DFT results

* Nb5SiSb2 in Pnma, (100) surface: r2SCAN+rVV10 vacuum work function 4.0 eV
* Au2Sn in P-3m1, trigonal, (01-11) surface plane: r2SCAN+rVV10 vacuum work function 4.6 eV
* RuIr2ZnGa2Ge2 in Pnn2, orthorhombic: DFT-PBEsol ρ 11.71 g/cc, energy relative to the most stable decomposition products 19 meV/atom
* LiMn3Ge2Te6 in R-3m, rhombohedral: DFT-r2SCAN ρ 5.96 g/cc, energy relative to the most stable decomposition products 60 meV/atom, cohesive energy E_c 3.14 eV/atom, density of states at the Fermi energy 0.23 per eV per atom
* ScNbC2 in R-3m, rhombohedral: DFT-PBEsol calculated E_gap 0.0 eV
* Fe(OH)F in R3m, (11-20) surface: r2SCAN+rVV10 surface energy per unit area 0.8 J/m2
* Ba2MgTaO6 in Fm-3m, cubic: DFT-r2SCAN bulk modulus K 127 GPa
* BiSb2As in Pmn21: r2SCAN+rVV10 mean atomic volume 29 Å³ per atom
* GdFeNi2 in Cm, monoclinic: DFT-r2SCAN magnetic moment 1.1 μB per atom
* Co5Ga8 in P4/mmm: DFT-r2SCAN formation enthalpy -0.2 eV/atom
* CaCo3Ti4O12 in Im-3, cubic: r2SCAN+U bulk modulus K 221 GPa
* CaHfZrN3 in P-3m1, trigonal: DFT-r2SCAN ρ 7.70 g/cc, energy relative to the most stable decomposition products 15 meV/atom, cohesive energy E_c 6.60 eV/atom, density of states at the Fermi energy 0.18 per eV per atom
* Li2IrSb in F-43m, cubic: r2SCAN+rVV10 minimum plasma energy over polarizations 6.52 eV, second-highest principal plasma energy divided by the highest 1, solar-weighted absorptance of a planar surface 33 %, T_vis (daylight, 10 nm thick film) 40 %, LSPR quality factor −ε′/ε″ (λ = 633 nm) 0.23, R at 633 nm 44 %
* RbInSb4 in C2, monoclinic, temperature: 600, bands: hse06, carriers: electrons, doping: 19: phonons at Γ and the response to a field (r2SCAN+rVV10) static relative permittivity supplied to AMSET 13.0, polar phonon effective energy ħω_eff 12 meV
* In6Ga in Pbcm, orthorhombic: DFT-r2SCAN width of the photon-energy range with indefinite permittivity 0.00 eV, chroma in the L*a*b* color space 0.0, lightness index L* 96, a* (redness/greenness) 0.00, b* value 0.0, minimum plasma energy over polarizations 5.26 eV
* BaMg4Ag in Pmma, orthorhombic: DFT-r2SCAN calculated E_gap 0.0 eV
* As2Te2S in R-3m, rhombohedral: a model fitted to full electron-phonon transport (PBEsol, on bands fitted to HSE06's, with spin-orbit coupling) optimal orientation-averaged n-type S²σ from a model fitted to full e-ph matrix elements 10 μW/(cm K²)
* CaH2 in Fm-3m: HSE06+D3 magnetic moment 0.0 μB per atom
* TaAlC2 in R-3m, rhombohedral: DFT-PBEsol formation enthalpy -0.1 eV/atom
* Li3Ag3PbBr8 in R-3m, wavelength: 266, thickness: 1200, diameter: 40, bias: 3, gap: HSE06, bands: semilocal: AMSET (on r2SCAN's bands) electron mobility (μ_e) in the PD 9.0 cm²/Vs, μ_h (photodiode) 1.4 cm²/Vs
* NaGaTe2 in Pna21: DFT-r2SCAN mean atomic volume 34 Å³ per atom
* LuYMgS4 in Imma: DFT-r2SCAN mean atomic volume 24 Å³ per atom
* YAu2Be2 in P4/nmm: DFT-PBEsol bulk modulus K 119 GPa
* La2Al3O6N in P-421m, tetragonal: DFT-r2SCAN formation enthalpy -3.2 eV/atom